Calculated properties

| crystal | space group | case | method | result |
|---|---|---|---|---|
| Cd2Sn2As2BiSb | C2 | -1.2% uniaxial strain along [100] | DFT-r2SCAN | largest Bi–ligand distance in the first coordination shell 2.892 Å; average Poisson strain 0.406 % |
| BiNbO4 (bismuth orthoniobate) | C2/c | +1% biaxial strain in the (001) plane | DFT-HSE06 | largest Bi–ligand distance in the first coordination shell 2.552 Å |